Si0.9375Ge0.0625/Si0.5Ge0.5 heterostructure (substrate: Si0.625Ge0.375(001)) / HSE06 + SOC / electron barrier from the first layer into the second: 0.373 eV / hole barrier from the first layer into the second: -0.301 eV / calculated first layer's gap: 0.892 eV / calculated second layer's gap: 0.965 eV
hexagonal TaB2(0001)/rhombohedral InF3(0001) stack / r2SCAN+rVV10 / shortest distance across: 1.91 Å / interface dipole: -0.738 eV
hexagonal Hf(10-10)/hexagonal AlN(10-10) stack / r2SCAN+rVV10 / shortest distance across: 2.06 Å / interface dipole: -0.0262 eV
tetragonal MgF2(100)/orthorhombic LaOS(201) stack / r2SCAN+rVV10 / work of separation: 0.802 J/m² / shortest distance across: 1.93 Å / interface dipole: 0.898 eV
bct In(001)/rhombohedral Ba2PCl(10-14) stack / r2SCAN+rVV10 (remark: this method failed a lab check: work of separation) / work of separation: 0.800 J/m²
cubic BaF2(110)/cubic La2Hf2O7(110) stack / r2SCAN+rVV10 / work of separation: 0.651 J/m² / shortest distance across: 2.23 Å / interface dipole: -0.969 eV
Mg/SiGe(110) metal-semiconductor junction / r2SCAN / interface energy: 0.504 J/m²
weberite-type calcium pyroantimonate / r2SCAN / density: 5.17 g/cm³ / energy above competing phases: -81 meV/atom / cohesive energy: 5.01 eV/atom
K0.5Ag0.5NbO3/KNbO3 heterostructure (substrate: K0.5Ag0.5NbO3(001)) / a dielectric-dependent hybrid + SOC (remark: this method failed a lab check: barrier for electrons) / electron barrier from the first layer into the second: -0.0752 eV
cubic BP(110)/tetragonal TmOI(001) heterojunction / r2SCAN+rVV10 with HSE06 band edges (remark: 4f levels left out) / valence offset (film less substrate): 0.395 eV / conduction offset (film less substrate): -1.67 eV
In0.125Ga0.875Sb/In0.0625Al0.9375As0.5Sb0.5 on GaSb(001) / HSE06 + SOC / electron barrier from the first layer into the second: 0.252 eV / hole barrier from the first layer into the second: 0.647 eV / calculated second layer's gap: 1.35 eV
tetragonal TiAl(110)/cubic ScAs(100) stack / r2SCAN+rVV10 / work of separation: 2.25 J/m² / shortest distance across: 2.79 Å / contact potential: -0.124 eV